AlHMe2 adsorbed on α-cristobalite SiO2(101) with 4.9 single silanols per nm² (adsorbed without dissociation, 0.61/nm²) was studied in rev-vdW-DF2//r2SCAN+rVV10 (remark: the same calculation in r2SCAN+rVV10 missed its lab check; counts from the monomer, though the vapour can be largely dimers), where its binding energy to the surface (negative if bound) equals -1.19 eV.